Within r2SCAN+rVV10, Ga2SeS (P-3m1) is found to have a static dielectric constant of 8.5.

CaV3O8 (P21/m) was studied in r2SCAN+U, with HSE06's ε∞, where its static dielectric constant equals 26.6.